{"compound": "orthorhombic zirconium disilicide", "space_group": "Cmcm", "system": "iridium incorporated on the silicon sublattice (Ir_Si), lowest-energy inequivalent site", "method": "DFT-r2SCAN", "remark": "not checked against measurements", "dissolution energy of Ir with elemental bulk Ir and Si as reference states [eV]": -0.27}
{"compound": "single Sn adatom at a triangular-microfacet step edge (B step) on the (111) face of Ag", "method": "RPBE", "remark": "the adatom is metastable, as it's lower once it enters or rearranges the surface", "step-foot site energy referenced to the terrace [eV]": -0.532}
{"compound": "diamond-cubic Ge", "space_group": "Fd-3m", "system": "interstitial Zn, at the measured lattice, charge +1, spin 1/2, about Td symmetry, nucleus: Ge with 4 Ge at 2.45 to 2.51 Å and 1 Zn at 2.57 Å, 2.57 Å from the atom with the most spin, mean of 4 alike", "method": "PBEsol on HSE06 geometries", "remark": "probably depends on the cell's size; the isotropic part lacks core polarization", "a_iso(⁷³Ge) [MHz]": -29.7, "b(⁷³Ge) (hyperfine tensor with A∥ = a + 2b) [MHz]": -0.04}
{"compound": "wurtzite aluminum nitride", "system": "zinc-vacancy pair (Zn_Al–V_N), total magnetic moment 1 μB for q = -1 and 0 μB for q = -2", "method": "HISS", "remark": "such values missed their lab check", "spectral width of the emission at T = 0 K (h⁺ capture, initial q = -2) [eV]": 0.53}
{"compound": "first intermediate in the aqueous cleavage of the Zr-O bond of ZrF3-OSi(OH)3 (a cluster model of a silicate of Zr) by HF with H3O⁺", "system": "3 further explicit waters, etchant at 1 mol/L, its parts already together, a path on which the metal first binds the new group; at this point: with the bond whole and a new group other than water on the metal", "method": "B3LYP-D4/C-PCM", "zirconium–oxygen separation along the bond to the leaving group [Å]": 2.013}
{"compound": "bare Ru(0001) surface", "system": "band of the wag of CH2 bonded to C and two Ru (the lower in wavenumber of 2 such; one mode per cell) at the reacting site after the step Et* → CH2=CH2* + H* (earlier: Et is adsorbed alone), 1.0 nm² surface cell", "method": "rev-vdW-DF2", "remark": "not checked against measurements; the product may have lower forms", "out-of-plane IR intensity per cell [km/mol]": 0.9}
{"compound": "one excess Ni atom in amorphous Si-rich silicon nitride (SiN) hydrogenated to 13 at.% H", "system": "charge state 0, ground-state site in each structural model, averaged over models", "method": "PBEsol on r²SCAN geometries", "remark": "not checked against measurements; the glass is a bond-switching model; the glass settled further in some cells", "incorporation energy with respect to bulk Ni [eV]": 0.55, "incorporation energy relative to an isolated Ni atom [eV]": -4.91}
{"compound": "the gas-phase oxidative addition RhCl(CO)2 + Cl2 → RhCl3(CO)2", "method": "r²SCAN-D4 on a saddle from the learned potential OrbMol-v2", "remark": "not checked against measurements; DFT didn't confirm this saddle", "electronic energy change from the separated reactants to the transition structure on the singlet potential energy surface [kJ/mol]": -50.1}
{"compound": "gas-phase reaction Ru(C2H5)Cp(CO)2 + Si(CH3)(OSiH3)3 → Ru(CH3)Cp(CO)2 + Si(OSiH3)3(CH2CH3)", "system": "second reactant: a molecular model of a methyl; surface modeled: a low-k organosilicate", "method": "ωB97M-V//ωB97X-D3(BJ)", "remark": "not checked against measurements", "enthalpy of reaction at 298 K [kJ/mol]": 6.3, "ΔG of reaction at 100 °C and 1 bar [kJ/mol]": 2.3, "ΔG of reaction at 200 °C and 1 bar [kJ/mol]": 1.5, "ΔG of reaction at 300 °C and 1 bar [kJ/mol]": 0.8, "ΔG of reaction at 400 °C and 1 bar [kJ/mol]": 0.1}
{"compound": "zincblende AlN with 4.17% of the anion sites occupied by As", "system": "σ = 0, Al48N46As2 supercell", "method": "DFT-PBEsol", "remark": "not checked against measurements", "a-axis lattice parameter [Å]": 4.426}
{"compound": "gas-phase dissociative electron attachment e⁻ + InBr3(SMe2) → InBr3⁻ + Me2S", "method": "CCSD(T)//ωB97X-D3(BJ)", "remark": "not checked against measurements", "0 K thermochemical threshold energy [eV]": -1.34}
{"compound": "cubic gallium phosphide", "system": "oxygen-zinc pair (O_P–Zn_Ga), charge -1, spin 1/2, about Cs symmetry, nucleus: Ga with 3 P at 2.38 to 2.39 Å, with the most spin", "method": "DFT-HSE06", "remark": "this charge is never the stable one; the isotropic part lacks core polarization", "gallium-69 contact hyperfine constant [MHz]": 2214, "anisotropic part (A∥ − a_iso)/2 of the ⁶⁹Ga hyperfine interaction [MHz]": 73.6}
{"compound": "interstitial Ga near the interface of amorphous Al2O3 on amorphous InGaZn4O7", "system": "0.2 Å into the amorphous Al2O3 from interface 1, bonded to 4 O at charge +3, bonded to 3 O + 2 Zn at charge +1", "method": "DFT-HSE06", "remark": "one site in one model; one charge is only metastable; includes a wider rearrangement of the stack; the defect moves or rebonds away from this site; not converged with the cell's size; its depth differs with its charge; this method missed its lab check; includes rebonding", "vertical CTL (+2 → +3) referenced to the VBM of a-InGaZn4O7 [eV]": 0.94, "E_relax after vertical transition (+2 → +3) [eV]": 2.14, "ΔQ (+3/+2) [amu^½ Å]": 26.9}
{"compound": "(10-10) surface of GaN with one OH group bound to each outermost gallium atom and one hydrogen atom to each outermost nitrogen atom", "system": "Hf atom (in C8H25HfN4; bonded to 4 N, and to 2 O of the surface) of reacted Hf(NMe2)4 (split into C6H18HfN3 (on O) and C2H7N (with H from the slab, with no bond to the surface)), surface coverage 1.01 nm⁻²", "method": "HSE06 ΔSCF on r²SCAN+rVV10 geometries", "remark": "its lab check passed, but had no case like this; its calibration, in a metal, may not carry over; other products may be lower; less sure for a transition metal in a compound", "Hf 4f7/2 binding energy (referenced to the vacuum level of the adsorbate-free surface, calibrated to one measured line) [eV]": 19.77}
{"compound": "initially adsorbate-free CoSi2(111) with an outermost Si-Co-Si trilayer, bearing 16.4 adsorbed N atoms per nm²", "system": "reaction N(g) → N(surface), 1.10 nm² supercell", "method": "RPBE//r²SCAN+rVV10", "remark": "not checked against measurements; a rebuilt layer, which a real surface needn't reach; r2SCAN+rVV10's magnetism here may be an artefact", "integral reaction energy at this coverage, averaged from zero coverage [eV]": -5.81}
{"compound": "monoclinic HfO2", "space_group": "P21/c", "system": "vacancy of O next to a vacancy of O, on the O site with 4 Hf neighbours at a mean 2.20 Å and the O site with 4 Hf neighbours at a mean 2.20 Å, net spin 0 μB at charge 0 and 1 μB at charge -1, in a metastable form at charge 0", "method": "DD-r²SCAN", "remark": "such barriers missed their lab check, and real ones can be far lower", "classical electron-capture energy barrier from the crossing of the configuration-coordinate curves, initial charge 0 [eV]": 0.10, "Marcus activation energy for electron capture by the defect in charge state 0 [eV]": 0.09}
{"compound": "gaseous [GaI3]2", "system": "name: gallium triiodide dimer", "method": "binary-encounter-Bethe (BEB) theory on G0W0 levels//ωB97X-D3(BJ)", "remark": "not checked against measurements", "total electron-impact ionization cross section at 70 eV [Å²]": 37.3, "total electron-impact ionization cross section at 100 eV [Å²]": 34.3, "total electron-impact ionization cross section at 200 eV [Å²]": 25.4, "total electron-impact ionization cross section at 500 eV [Å²]": 14.4, "total electron-impact ionization cross section at 1000 eV [Å²]": 8.72}
{"compound": "substitutional Ni on the Si site 4.6 Å below the Si/Ti-terminated C54-TiSi2(131) surface", "system": "lattice parameters a < b < c", "method": "BEEF-vdW on rescaled rev-vdW-DF2 geometries", "remark": "the same calculation in rev-vdW-DF2 missed its lab check on pure metals", "E_sub (Ni replacing Si, vs. solid Si and FM solid Ni) [eV]": 1.13}
{"compound": "a single Ge adatom on Pt(111)", "method": "RPBE", "remark": "not checked against measurements", "Ead, free-atom reference (negative for exothermic adsorption) [eV]": -4.913}
{"compound": "MgF2(110) surface", "system": "ligand transfer F* + Si(CH3)3(NMe2) → NMe2* + SiF(CH3)3, which hands NMe2 to a top Mg atom (originally bonded to 5 F), 1.58 nm² supercell", "method": "r²SCAN+rVV10", "ΔE_ZPE for the barrier measured from the adsorbed state [eV]": -0.02, "ZPVE correction to the saddle-point energy relative to isolated reactants [eV]": -0.04, "ΔZPE of adsorption before reaction [eV]": -0.02, "difference in zero-point vibrational energy between the separated products and the separated reactants [eV]": -0.02}
{"compound": "single F-for-O substitution in an amorphous InGaZnO4 model obtained by cooling at 3 K ps⁻¹", "system": "O position, pre-defect bond distances (Å): 1.85 (Ga), 1.96 (Zn), 2.16 (In), 2.38 (In)", "method": "HSE06 (relaxed in HSE06)", "remark": "a learned potential made the glass; not checked against measurements; one site in one model", "Fermi level, counted upwards from the conduction band minimum, at which the ion takes two electrons and parts into a neutral O vacancy and a distant ion (charge +1) [eV]": 0.24}
{"compound": "aqueous cleavage of the Ge-O bond of GeH2(GeH3)-OH (a cluster model of germanium) by F⁻", "system": "3 extra explicit H2O, [etchant] = 1 M, associative pathway", "method": "ωB97M-V/SMD//B3LYP-D4", "remark": "this method missed its lab check; the change with temperature is unreliable; rough, as its top isn't a saddle", "common logarithm of the transition-state theory (TST) rate per bond per second in 1 molar etchant at 80 °C": -0.9}
{"compound": "hydroxyl-terminated α-Al2O3(0001) (15.3 μ-OH/nm²)", "system": "band of the Al-O stretch of OH bonded to two Al and Hf (mixed with the C-C stretch of CH3 bonded to C; one mode per cell) at the reacting site after the step O-H* + Hf(MeCp)2Me(OMe) → O-Hf(MeCp)2(OMe)* + CH4, 1.4 nm² surface cell", "method": "r²SCAN+rVV10", "remark": "the product may have lower forms", "mean length of the bonds involved in the stretch [Å]": 1.853, "interatomic force constant along the bond axis, from the Cartesian Hessian [eV/Å²]": 7.6, "band composition (share of the assigned motion) [%]": 33}
{"compound": "Ba/Mo co-substituted Pca2₁ ZrO2 (Ba on 3.12% of cation sites, Mo on 3.12% of cation sites)", "system": "stress-free, one Zr30BaMoO64 SQS, monodomain, 1 = long axis, 3 = polarization direction with fluorite as the nonpolar reference", "method": "DFT (LDA)", "remark": "not checked against measurements", "elastic modulus C11 [GPa]": 349, "elastic modulus C22 [GPa]": 366, "elastic modulus C33 [GPa]": 330, "elastic modulus C23 [GPa]": 131, "elastic modulus C13 [GPa]": 109, "elastic modulus C12 [GPa]": 148}
{"compound": "otherwise uncovered (110) surface of InAs", "system": "reaction PH3(g) + CH3* → PH2* + CH4(g) (exchange with a surface group; the molecule's H atom bonds to the surface group's C atom, and the rest of the molecule stays on the surface) at a surface In atom, adjacent As-H group, surface supercell of 1.57 nm²", "method": "HSE06-D3(BJ)//r²SCAN+rVV10", "remark": "not checked against measurements", "activation barrier relative to the adsorbed state [eV]": 1.08, "transition state energy with respect to the isolated reactants [eV]": 0.19, "Eb,rev referenced to the adsorbed products [eV]": 1.45}
{"compound": "pristine Mo(110)", "system": "surface Mo atom (bonded to 10 Mo, and to I of the adsorbate; level with the adsorbate-free surface's top heavy atom; one of 9 alike) beside reacted SiI4 (split into Si (on Mo) and 4 × I (on Mo)), surface coverage 0.89 nm⁻²", "method": "r²SCAN on r²SCAN+rVV10 geometries", "remark": "other products may be lower", "net Bader charge of the molybdenum atom in the ground state [e]": 0.10, "Bader charge on Mo in the core-hole state, including the charge of the hole [e]": -0.34, "highest minus lowest initial-state Mo 3d5/2 core-level shift (CLS) among like atoms [eV]": 0.07}
{"compound": "aqueous cleavage of the Si-O bond of Si(OH)2-O in the ring Si(OH)2O(SiH2O)3 (a cluster model of SiO2) by HF with H3PO4", "system": "3 extra explicit H2O, [preassociated etchant] = 1 M, associative mechanism", "method": "LC-ωPBE-D3(BJ)/SMD//B3LYP-D4", "remark": "this method missed its lab check", "reactant-complex free energy at 25 °C, referenced to the free reactants [kJ/mol]": 16.5, "activation free energy ΔG‡ from the isolated reactants to TS1 at 25 °C (H transfer with formation of the Si-F bond) [kJ/mol]": 58.0, "free energy ΔG of the reaction intermediate referenced to infinitely separated reactants (adduct, 25 °C) [kJ/mol]": 42.9, "Gibbs free energy of the product complex relative to the separated reactants at 25 °C [kJ/mol]": 17.4}
{"compound": "a 3-atom Ta cluster on bare rutile TiO2(110)", "system": "unreacted with the surface", "method": "r²SCAN+rVV10", "remark": "this method missed its lab check; rests on an intact structure that is metastable against reacting with the surface; depends on the slab's thickness", "E_upright/heaped − E_flat [eV]": 1.48}
{"compound": "Si/Ti co-substituted Pca2₁ HfO2 (Si on 6.25% of cation sites, Ti on 6.25% of cation sites)", "system": "unstressed, disorder represented by a single Hf28Si2Ti2O64 quasirandom cell", "method": "DFT (LDA)", "remark": "not checked against measurements; the polar phase is strongly distorted", "average high-frequency dielectric constant ε∞": 5.17}
{"compound": "amorphous indium-zinc oxide (2:1 In:Zn)", "system": "Zn atom (bonded to 4 O; 3.54 Å from the defect) at interstitial H (charge +1; as a hydroxyl; nearest metals Zn at 2.4 Å, In at 2.6 Å, In at 2.7 Å, In at 2.7 Å and Zn at 3.0 Å)", "method": "DFT-r2SCAN", "remark": "such values missed their lab check; a learned potential made the glass; includes a lasting rearrangement of the glass", "⁶⁷Zn quadrupole coupling C_Q (eQV_zz/h) [MHz]": 23.4, "ηQ": 0.77}
{"compound": "SiHF2* dissociation to SiF2* + H* over Si-terminated HfSi(210) (lattice constants b < c < a)", "method": "rev-vdW-DF2", "remark": "this method missed its lab check", "activation energy (Ea) relative to the adsorbed reactant state [eV]": 0.27}
{"compound": "bare W(110)", "system": "ordered monolayer of the carboxylic acid C12H22O2 (R-COOH → RCOO* + ½ H2, R = undec-10-enyl), 4.04 molecules per nm², 2 per cell", "method": "BEEF-vdW on rev-vdW-DF2 geometries", "remark": "this kind of calculation missed its lab check; such changes were mostly too negative; a carboxylate has bent over, and binds through its carbon too", "work function change upon coating [eV]": -1.22}